Computed values

Crystal  Symmetry  Case  Method  Remark  Result
In2SbBi  P4mm  -  PBE+D3(BJ)  -  bulk modulus B_0 40 GPa
CuZnCr4O8  I-4m2, tetragonal  +3.6% equibiaxial strain in (100)  DFT-PBEsol  doubtful  perpendicular strain ε_⊥ along the (100) normal -3.537 %
RuNiAl2  P4/mmm, tetragonal  -  DFT-PBE  -  elastic stiffness constant C13 114.7 GPa; elastic stiffness constant C33 312.0 GPa; elastic stiffness constant C44 106.3 GPa
YAlS3  R32  -  MACE-MPA-0+D3(BJ) (machine-learned potential)  -  G_VRH 33.78 GPa; Hill-averaged Young's modulus 90.01 GPa; elastic stiffness constant C11 134.8 GPa; elastic stiffness constant C12 72.72 GPa; elastic stiffness constant C13 64.72 GPa; elastic stiffness constant C33 131.7 GPa
NbMo2S3Se3  P3m1, trigonal  -  PBE+D3(BJ)  -  volume 18.6 Å³ per atom
HgZnSTe  P3m1, trigonal  -  SevenNet-0 (machine-learned potential)  without LO-TO splitting  maximum zone-center phonon frequency (no LO-TO splitting) 249 cm^-1
ZrSn4S8Se2  P3m1, trigonal  +1.5% equibiaxial strain in (0001)  HSE06@PBE  -  calculated bandgap 1.54 eV
Be2Zn3Se2Te3  R3m, rhombohedral  -  DFT-PBE  -  elastic stiffness constant C13 28.41 GPa; elastic stiffness constant C33 111.5 GPa; elastic stiffness constant C44 24.66 GPa; ν_H 0.274; polycrystalline longitudinal sound velocity 4.173 km/s; aggregate shear-wave velocity V_S 2.329 km/s
WSTe  R3m, rhombohedral  -  rVV10  -  calculated lowest direct band-gap energy E_dir 1.425 eV
Ni3Cu2Al5  P4/mmm, tetragonal  +1.5% axial strain in the [110] direction  PET-OMat-S (machine-learned potential)  -  volume 12.5 Å³ per atom
Rb2ZrWCl6  P-3m1  -  optB88-vdW  -  calculated lowest direct band-gap energy E_dir 0.483 eV
MgHgZn3S5  R3m, rhombohedral  -  LAK  doubtful: it includes the strain energy of another functional's geometry  enthalpy of formation -1.00 eV/atom